Computed values

Compound & Symmetry & Case & Method & Remark & Frequency at which the cumulative κ$_L$ reaches 50% of its total [THz] & MFP at the 50% point of the phonon thermal conductivity accumulation function [nm] \\
\hline
AlN (aluminum nitride) & - & C substituting for N, defect charge +5, off-center C resembling an interstitial next to a vacancy, scattering by free carriers excluded, 1e20 defects per cm³, at 300 K within the RTA & PBEsol (partly with r2SCAN force constants) + T-matrix and Boltzmann transport & the same calculation in r2SCAN missed its lab check on dopants that give free carriers; the defect's scattering is probably a little low & 2.4 & 540 \\
α-gallium(III) oxide & - & Ni substituting for Ga, 300 K, defect conc. 1E20/cm3, q = -1, 2 unpaired e⁻, relaxation-time approx., excl. free-carrier scattering & PBEsol (partly with r2SCAN force constants) + T-matrix and Boltzmann transport & the same calculation in r2SCAN missed its lab check on dopants that give free carriers; the defect's scattering is probably a little low; leaves out scattering by the defect's spin or reorientation & 2.5 & 67 \\
4H-SiC & P63mc & Re on C's site, 4H polytype, quasi-cubic (k) C site, charge +1, 2 unpaired electrons, Re relaxed off the site, no free-carrier scattering, 1e20 defects/cm³, 300 K, relaxation-time approximation & PBEsol (partly with r2SCAN force constants) + T-matrix and Boltzmann transport & the same calculation in r2SCAN missed its lab check on dopants that give free carriers; the defect's scattering is probably a little low; leaves out scattering by the defect's spin or reorientation; from a small supercell, whose images affect the defect strongly & 2.6 & 160 \\
alpha-Al2O3 & R-3c & interstitial P, charge -1, no free-carrier scattering, 1e20 defects/cm³, 300 K, relaxation-time approximation & HSE06 (partly with r2SCAN force constants) + T-matrix and Boltzmann transport & the same calculation in r2SCAN missed its lab check on dopants that give free carriers; the defect's scattering is probably a little low & 3.6 & 38 \\
GaN (gallium nitride) & - & Fe interstitial defect, 300 K, defect conc. 1E20/cm3, q = +3, 5 unpaired e⁻, relaxation-time approx., excl. free-carrier scattering & HSE06 (partly with r2SCAN force constants) + T-matrix and Boltzmann transport & the same calculation in r2SCAN missed its lab check on dopants that give free carriers; the defect's scattering is probably a little low; leaves out scattering by the defect's spin or reorientation & 1.6 & 1500 \\
zinc blende GeSi & - & W substituting for Si, ordered structure, charge state -1, 1 unpaired electron, free-carrier scattering neglected, defect concentration 1 × 10²⁰ cm⁻³, 300 K, RTA & r2SCAN + T-matrix and Boltzmann transport & this method missed its lab check on dopants that give free carriers; leaves out scattering by the defect's spin or reorientation; the real, disordered material conducts heat much less well; the force constants are rough; sensitive to a small gap between the defect's levels & 1.3 & 350 \\